Within SevenNet-0 (machine-learned potential), the rubidium scandium oxide RbScO2 [I-42d, #122] (3 GPa) is found to have a ΔH relative to P63/mmc of 44.35 meV per atom.